(110)-oriented monoclinic V₅Mo surface (space group C2/m), 11.0 Å thick layer; DFT (PBEsol); theoretical band gap: 0.00 eV
Ra2Na3AgSi2S8 (space group P2); HSE12s; theoretical band gap: 3.47 eV
monoclinic Ta₅Mo₃ (space group C2/m); DFT-LDA; theoretical band gap: 0.00 eV
monoclinic Mg₄NiO₅ (space group C2/m); r2SCAN+rVV10; theoretical band gap: 3.05 eV
rhombohedral Ti₃NbC₂N₂ (space group R3m); r2SCAN meta-GGA; theoretical band gap: 0.00 eV
CaTi2WO8 (space group C2/m), (100) surface, 7.0 Å film; HISS; theoretical band gap: 5.06 eV
(010)-oriented monoclinic ordered PbS₀.₂₅Se₀.₇₅ surface (space group C2/m), 6.4 Å thick layer; HISS; theoretical band gap: 0.57 eV
(112̄0)-oriented trigonal MgPb₂SSe₂ surface (space group P3m1), 6.1 Å thick layer; HSE06 hybrid DFT; theoretical band gap: 1.43 eV
ZrAuAl₂, (001) slab, ≈13-Å-thick layer, indices in the ordered crystal's lattice basis; HSE06 hybrid DFT; theoretical band gap: 0.00 eV
(110)-oriented tetragonal TaNiAl₂ surface (space group P4/mmm), 4.0 Å thick layer; HSE06 hybrid DFT; theoretical band gap: 0.00 eV
CeSn (space group P63/mmc), (10-10) surface, 11.3 Å film; HSE06 hybrid DFT; theoretical band gap: 0.00 eV
(112̄0)-oriented trigonal BeZnTe₂ surface (space group P3m1), 10.3 Å thick layer; PBEsol+D3(BJ); theoretical band gap: 1.85 eV
(100)-oriented tetragonal Zr₂PdH₂ surface (space group I4/mmm), 4.7 Å thick layer; r2SCAN+D3(BJ)-ATM; theoretical band gap: 0.00 eV
(110)-oriented tetragonal Ru₂PtNiAl₄ surface (space group P4mm), 8.5 Å thick layer; HSE06 hybrid DFT; theoretical band gap: 0.00 eV
KLiHgF6 (space group P312), (11-20) surface, 8.1 Å film; HSE06 hybrid DFT (remark: doubtful: the cells may differ in a second way, such as a distortion that only some of them made, so their differences needn't come from the stated change); theoretical band gap: 0.69 eV
Fr5HF4 (space group I4/m), (001) surface, 9.2 Å film; HSE06 hybrid DFT; theoretical band gap: 3.18 eV